Simulation summary

compound & space group & case & functional & result \\
\hline
C2 Hf1 W3 & P6$_3$/mmc & - & DFT (r2SCAN) & computed band gap 0.00 eV \\
Ga1 N8 Sc1 Y6 & C2/m & [010] axis strained uniaxially by +1.5% & PET-OMat-S+D3(BJ) (machine-learned potential) & elastic strain energy 2.466 meV/atom; uniaxial normal stress (compression negative) 3.840 GPa \\
cubic VC & - & +1.6% equibiaxial strain in (001) & GFN1-xTB (tight binding) & elastic strain energy 6.988 meV/atom; direction-averaged in-plane stress σ$_{ip}$ (positive for tension) 6.790 GPa \\
Ba1 O6 Sn1 Sr1 Ti1 & I-4 & - & MACE-MPA-0+D3(BJ) (machine-learned potential) & heat of formation -2.91 eV/atom \\
Mg1 Te2 Zn1 & P-4m2 & - & PBE+D3(BJ) & effective mass of electrons 0.13 mₑ \\
AlInN2 & P3m1 & - & DFT-PBE & density ρ 5.319 g/cc; nearest-neighbor distance averaged over all atoms 1.967 Å; lattice parameter a 3.336 Å; cell length c 5.499 Å; In-site bond length averaged over the 4 nearest neighbours 2.137 Å \\
Bi5 Sb1 Se4 Te5 & Cm & -2.4% equibiaxial strain in (001) & PBE+D3(BJ) & lattice parameter a 21.59 Å; b 4.158 Å; cell length c 11.16 Å; density ρ 7.760 g/cc; nearest-neighbor distance averaged over all atoms 2.940 Å; shortest center-to-vertex distance in the Sb coordination polyhedron 2.952 Å \\
TaNb2VO10 & Pm & at 12 GPa & DFT (LDA) & computed band gap 1.62 eV \\